First-principles data

Task: estimate the DFT (r2SCAN) result for a (100)-oriented Ni2SrSi2N surface (I4/mmm) (7.6 Å thick film).
Answer: surface energy σ 1.51 J m-2

Q: What does HISS give for a (100)-oriented Nb2ScSi2 surface (P4/mbm) (6.9 Å thick film)?
A: The vacuum work function is 3.87 eV.

Task: estimate the SOGGA11 result for Cd2Mg2S3Se (Pmmm).
Answer: bulk modulus 78 GPa

Q: What does DFT (PBEsol) give for Zr2MnRh (P4/mmm)?
A: The volume per atom is 16.3 A^3/atom.

Task: estimate the DFT (PBEsol) result for a neutral P interstitial in Ga5Al2PAs6 (I-4m2) (28-atom cell).
Answer: displacement d_max of the most displaced host atom 1.111 Å

Q: What does DFT (LDA) give for Cd substituting for Al in Mg3Ag4Al (R-3m) (1 in 4) (remark: doubtful: it includes the strain energy of another functional's geometry)?
A: The energy of substitution is 0.16 eV.

Q: What does DFT (r2SCAN) give for CuAu3La4 (Pmm2)?
A: The volume per atom is 27.1 A^3/atom.

Q: What does vdW-DF2 give for a (11-20)-oriented CuAcF6 surface (R-3m) (3.6 Å thick film)?
A: The conduction band minimum below the vacuum level is 7.84 eV.

Task: estimate the optB88-vdW result for a neutral Sn vacancy in PdSnSe4 (C2/m) (36-atom cell, from the pure elements) (remark: doubtful: it includes the strain energy of another functional's geometry).
Answer: E_f 2.79 eV

Q: What does DFT (r2SCAN) give for Sn2InAu4 (Pbam)?
A: The mean density of states in a window of roughly ±0.4 eV centred on EF is 0.331 states/eV per atom.

Task: estimate the PET-OMat-S+D3(BJ) (machine-learned potential) result for a (110)-oriented HgYCsSe3 surface (Cmcm) (12.2 Å thick film).
Answer: surface energy σ 0.45 J m-2

Q: What does MS1 give for an ultrathin sheet of PtSSe (R-3m) (2-layer)?
A: The calculated energy band gap is 1.53 eV.